At the r²SCAN level, YFePdAs2 in P3m1 shows a density of 6.86 g/cm^3, a formation energy ΔE_cp relative to the most competing phases of 97 meV/atom, a cohesive energy of 4.50 eV per atom and an electronic density of states at the Fermi level N(E_F) of 0.45 per eV per atom.

At the r²SCAN+rVV10 level, BPTeSe₃ in R3m shows an E_f of 0.05 eV per atom.

According to r²SCAN+U+rVV10, NiCoScF₇ in Cc has a calculated smallest direct band-gap energy E_g,dir of 4.00 eV.

At the HSE06+D3 level, C6H2O2N4Se9S2 in C2 shows a calculated smallest direct band-gap energy E_g,dir of 2.25 eV, a density of 3.38 g/cm^3 and a formation energy ΔE_cp relative to the most competing phases of 277 meV/atom.

According to r²SCAN, MoAgAsS in P6₃mc has a bulk modulus B_0 of 99 GPa.

According to r²SCAN, U₃N₅ in P2₁/c has an E_f of -1.67 eV per atom.

At the r²SCAN+U level, Mg₄NiMn₃O₈ in C2/m shows a bulk modulus B_0 of 169 GPa.

At the r²SCAN+U level, FePtInO₅ in P1̄ shows a total magnetic moment per atom of 0.00 μB per atom.

According to r²SCAN, Mn₃Fe₂Ge in P2/c has a modulus of elasticity in shear of 56 GPa and a modulus of elasticity of 144 GPa.

According to r²SCAN+U, TlRuO₄ in P2₁/c has a total magnetic moment per atom of 0.00 μB per atom.

At the r²SCANh level, monoclinic lead phosphate shows an energy to release solid PbO of 0.79 eV per formula unit of PbO.

At the r²SCANh level, Cu₆B₁₂O₂₅ in C2 shows a calculated smallest direct band-gap energy E_g,dir of 1.99 eV, a density of 4.10 g/cm^3 and a formation energy ΔE_cp relative to the most competing phases of 51 meV/atom.

According to r²SCAN, ZrOsSi in P6̄2m has a total magnetic moment per atom of 0.00 μB per atom.

According to r²SCAN, MnFe₆ in P6̄m2 has a bulk modulus B_0 of 147 GPa.

At the r²SCAN level, Cu₇MgRh₆O₁₄ in R3̄ shows a bulk modulus B_0 of 173 GPa.

At the r²SCAN level, Ca₃Ti₂VN₆ in P3̄m1 shows a bulk modulus B_0 of 194 GPa.